MoHfN<sub>2</sub> in P-6m2, neutral nitrogen vacancy, supercell size: 36 atoms, reference: pure elements; revPBE (remark: doubtful: it includes the strain energy of another functional's geometry); ΔE<sub>f</sub>: 0.2 eV
W2Ge3 in I4/mmm, neutral Ge-on-W antisite, 25-atom cell, Ge-rich; PW91 (remark: doubtful: it includes the strain energy of another functional's geometry); ΔE<sub>f</sub>: 2.5 eV